First-principles data

α-aluminium oxide, S-for-O substitution, overall spin moment 1 μB when the defect charge is +3, 0 μB when it is +2, metastable arrangement when it is +2; DD-r2SCAN (remark: it has rearranged away from the named sites; one charge is never the lowest (negative U)); mass-weighted displacement ΔQ between the charge states (+3/+2) 6.76 amu^½ Å; largest displacement of an atom between the charge states (+3/+2) 0.79 Å
clean RuAl(110) surface after uptake of 1.0 O atoms/nm², surface unit cell of 1.00 nm²; RPBE//r2SCAN+rVV10 (remark: r2SCAN+rVV10 missed its lab check on level shifts; r2SCAN+rVV10's magnetism here may be an artefact); work function 4.70 eV; change in work function from the unmodified surface 0.12 eV